Computed values

| Crystal | Space group | Theory | Remark | Formation energy per atom [eV atom⁻¹] |
|---|---|---|---|---|
| Ca3Hg3As2Sb | P-62m | PBEsol | - | -0.7 |
| NaLiSn4Cl10 | I422 | MACE-MPA-0 (machine-learned potential) | - | -1.3 |
| BaSrCl4 | P4/mmm | HSE06 | - | -2.7 |
| NiRh2Ru7 | No. 156 | optB86b-vdW | doubtful: it includes the strain energy of another functional's geometry | 0.0 |
| PtGe2O4 | No. 14 | LDA | - | -1.3 |
| Hg4BeTe5 | No. 82 | LDA | doubtful: it includes the strain energy of another functional's geometry | -0.2 |
| Al3GaPAs3 | No. 156 | PBEsol | - | -0.4 |
| Ti3Si | No. 223 | MS-B86bl | - | -0.4 |
| Al3CoAg2Mo2 | No. 99 | HSE06 | doubtful | 0.1 |
| C16H4I4N4 | P-1 | LDA | doubtful: it includes the strain energy of another functional's geometry | 0.2 |
| SrP | C2/m | PBEsol | - | -0.9 |
| Mg2CoZn3 | R-3m | r2SCAN+rVV10 | - | -0.1 |